DFT results

- rhombohedral Zr₂Ru₃Sb₂ [#160], (011̄2) slab, Ru termination above 2 Zr, from the bulk band edges: HSE ionization energy 3.7 eV
- monoclinic bismuth titanate [#7], (010) slab, O termination above 3 O, from the bulk band edges: r²SCAN ionization energy 6.6 eV
- trigonal BaAg₂MnV₂O₈ [#147], (101̄0) slab, AgO (out of AgVO₂) termination above VO (out of AgVO₂) and O, from the bulk band edges: HSE ionization energy 6.4 eV
- tetragonal MgHg₄Te₅ [#119], (001) slab, half a plane of Hg termination above Te, Hg, Te, Hg, Te and Mg, from the bulk band edges: r2SCAN+rVV10 ionization energy 5.0 eV
- tetragonal AgCd₂GaS₄ [#121], (110) slab, AgGaS₂ termination above S, from the bulk band edges: r²SCAN ionization energy 6.1 eV
- cubic Zn₄P₆ON₁₂ [#217], (100) slab, half a plane of P termination above 2 Zn, from the bulk band edges: HSE ionization energy 7.3 eV
- cubic strontium germanate, (211) slab, half a plane of O termination above SrGeO, from the bulk band edges: HSE ionization energy 7.5 eV
- orthorhombic MgZnSe₂ [#31], (100) slab, MgZnSe₂ termination above MgZnSe₂, from the bulk band edges: r2SCAN+rVV10 ionization energy 6.2 eV
- orthorhombic YMgInTe₃ [#63], (130) slab, Mg termination above In, from the bulk band edges: r2SCAN+rVV10 ionization energy 4.6 eV
- monoclinic IrSiTe [#14], (010) slab, Si termination above Te, from the bulk band edges: HSE ionization energy 5.7 eV
- rambergite (manganese sulfide), (101̄0) slab, MnS termination above MnS, from the bulk band edges: r²SCAN ionization energy 6.1 eV
- tetragonal C₁₂H₁₆AgBF₄N₄O₂ [#81], (001) slab, 2 H termination above 2 H, 2 C, 2 H (out of H₂N₂), C₂O, 2 H, 2 C, 2 N (out of H₂N₂), 2 F and AgB, from the bulk band edges: HSE ionization energy 4.8 eV